crystal  case  functional  remark  transition level above valence band of InP (+2/+1) [eV]
P vacancy with added F near the interface of Al2O3 on In-terminated InP(001)  2.0 Å into the InP from interface 1, the upper cation-terminated (001) face of InP against Al2O3  r2SCAN meta-GGA  one site in one model; a metastable level in HSE06; includes a wider rearrangement of the stack; its depth differs with its charge; the same calculation in HSE06 missed its lab check  0.38